{"compound": "fluorinated (-111)-oriented slab of monoclinic ZrO2 with 18.0 × 10¹⁴ fluorine atoms per cm²", "system": "reaction ZrBr* + F* + HBr(g) → ZrBr2* + HF(g) at a top Zr atom (originally bonded to already come out onto the surface, 6.4 Å from its site, and has 6 F), on a reconstructed surface, cell area 1.33 nm²", "method": "rev-vdW-DF2//r2SCAN+rVV10", "remark": "not checked against measurements; a state may be metastable; the surface has many rebuilt forms, and lower ones may exist; the surface is metastable, as it has a lower form", "ΔE_uptake of the ligand [eV]": 0.27}